Ti3MoIr in Cmcm, (001) surface, 4.4 Å film by r2SCAN+SOC -> computed band gap 0.0 eV
CaZnSbH in P3m1, #156, neutral Sb monovacancy (V_{Sb}), 36-atom cell by DFT (PBEsol) -> computed widest gap near the Fermi level 0.472 eV, computed gap between filled and empty levels 0.000 eV
Fe-Ni compound Fe5Ni in C2/m, #12, (010) slab, 14.6 Å film by DFT (r2SCAN) (remark: not the ground state; doubtful) -> work function 3.8 eV
rubidium lithium iron fluoride (Rb2LiFeF6) in Fm-3m, #225 by PBEsol+DMFT -> largest lasting moment of a d shell in the paramagnet 4.807 μB, largest instantaneous moment of a d shell 4.825 μB
titanium niobium germanide (Ti2NbGe2) in P4/mbm, #127 by DFT (r2SCAN) -> lattice constant a 6.817 Å, lattice constant c 3.476 Å, density 6.864 g/cm³, mean distance to the nearest neighbour 2.576 Å, shortest distance between two atoms 2.521 Å
RuCo2PtAl4 in C2/m, Ni substituting for Co, 1 in 8 by hybrid DFT (HSE06) -> substitution energy -0.5 eV
zirconium nickel germanide (ZrNiGe) in P4/nmm, #129, As incorporated on the Ge sublattice (As_{Ge}), 1 in 8 by DFT (r2SCAN) -> lattice constant a 3.841 Å, lattice constant c 6.407 Å, mean distance from the doped site to its 9 nearest neighbours 2.633 Å, change in volume per atom -0.184 %
Mg-La compound Mg3La4 in Cmmm, #65, Al incorporated on the Mg sublattice (Al_{Mg}), 1 in 12 by DFT (r2SCAN) -> substitution energy -0.6 eV
Pb4S2SeTe in P4mm, #99 by DFT (r2SCAN) -> lattice constant a 4.372 Å, lattice constant c 12.51 Å
Zr-Zn-Al compound Zr4Zn3Al in P4/mmm, #123, neutral B interstitial defect (B_{i}), 32-atom cell, from the pure elements by optB88-vdW (remark: doubtful: it includes the strain energy of another functional's geometry) -> formation energy 0.3 eV
Cr4AuGeC2 in P-6m2, #187 by MACE-MPA-0 (machine-learned potential) -> shear modulus (Hill average) 58.06 GPa, Young's modulus (Hill average) 155.1 GPa, elastic constant C11 247.8 GPa, elastic constant C12 99.81 GPa, elastic constant C13 118.8 GPa, elastic constant C33 249.7 GPa
CdIn2SiAs4 in I-42m, #121, neutral In antisite on the Si site (In_{Si}), 32-atom cell, from the pure elements by hybrid DFT (HSE06) (remark: doubtful: it includes the strain energy of another functional's geometry) -> formation energy 0.8 eV